Calculated properties

* RhAl$_{5}$ in I4/mcm: r2SCAN DOS within ~0.4 eV of E$_{F}$ 0.289 states/eV per atom
* MoCo in Pmma: PBEsol DOS within ~0.4 eV of E$_{F}$ 0.984 states/eV per atom
* Nb2MoCN2 in Amm2: WC DOS within ~0.4 eV of E$_{F}$ 0.227 states/eV per atom
* SrCa3Rh6Zn2 in R3m: r2SCAN DOS within ~0.4 eV of E$_{F}$ 0.793 states/eV per atom, maximum zone-centre phonon frequency ω$_{max}$ of the modelled cell 246.3 1/cm, alloy formation enthalpy from the R-3m parent compounds Sr$_{2}$Rh$_{3}$Zn and Ca$_{2}$Rh$_{3}$Zn 5.373 meV per atom
* Pb$_{7}$Ge$_{4}$Si in P3m1: OFR2 DOS within ~0.4 eV of E$_{F}$ 0.361 states/eV per atom
* HfGe in Pnma: PBEsol DOS within ~0.4 eV of E$_{F}$ 0.276 states/eV per atom, maximum zone-centre phonon frequency ω$_{max}$ of the modelled cell 249.0 1/cm
* Cu$_{3}$ZnO$_{4}$ in P-43m: PBEsol DOS within ~0.4 eV of E$_{F}$ 0.935 states/eV per atom, modulus of rigidity (Hill average) 22.80 GPa, Young's modulus (Voigt–Reuss–Hill average) 65.15 GPa, elastic stiffness c11 165.0 GPa, elastic stiffness c12 146.9 GPa, elastic stiffness c44 41.55 GPa
* In2Ga2N3As in Pm: r2SCAN DOS within ~0.4 eV of E$_{F}$ 0.101 states/eV per atom, maximum zone-centre phonon frequency ω$_{max}$ of the modelled cell 569.5 1/cm